Si₀.₅Ge₀.₅(100) fully covered by OH–Si–Ge–H dimers, with the adsorbates on alternating sides of the row, etch step (*Ge)(*GeH)(*Si)Si(OH) + HF(g) → (*Ge)(*GeH)SiF(OH) + *SiH (HF breaking the Si-Si back bond), silicon atom with starting bonds of 1.66 Å to oxygen, 2.36 Å to silicon and 2.40 and 2.47 Å to germanium, losing the 2.36 Å bond, 1.22 nm² simulation cell / HSE06-D3(BJ)//r2SCAN+rVV10 (remark: not checked against measurements; one random arrangement of the alloy) / energy change on adsorption of the intact reactant (negative if bound) -0.66 eV / reaction energy ΔEr (product relative to isolated reactants) -0.83 eV
clean Si(111)-2×2 with adatoms, reaction SiH3Cl(g) → SiH2Cl* + H* (dissociative adsorption; SiH2Cl goes to the Si rest atom and H to the Si adatom) at an adatom and the nearest rest atom (bare Si and bare Si), 1.54 nm² surface cell / RPBE//r2SCAN+rVV10 (remark: not checked against measurements) / energy change on reactant adsorption (adsorbed minus separated) 0.16 eV / ΔE_rxn (separated reactants → product) -1.29 eV
low-cristobalite SiO₂(101) surface with 4.9 F per 100 Å², etch step (*O)SiF3 + H2O(g) → *OH + SiF3(OH)(g) (H2O breaking the last Si-O back bond; once the site has reacted with 2 HF), 1.63 nm² supercell / HSE06-D3(BJ)//r2SCAN+rVV10 with a ωB97M-V cluster correction (remark: not checked against measurements) / energy change on adsorption of the intact reactant (negative if bound) -0.51 eV / reaction energy from separated reactants to separated products 0.24 eV / energy change on forming the adsorbed products from the separated reactants -0.36 eV / desorption energy E_des of the volatile product 0.60 eV
clean GaAs(001)-β2(2×4), reaction Zn(CH3)2(g) → ZnCH3* + CH3* (dissociative adsorption; ZnCH3 goes to the As atom and CH3 to the Ga atom) at a threefold atom at the trench's edge and the dimer atom that it bears (bare Ga and bare As), surface cell area 2.55 nm² / r2SCAN+rVV10 (remark: not checked against measurements) / energy of adsorption before reaction, with negative values for bound states -0.49 eV / ΔE_rxn from the separated reactants to the product -1.35 eV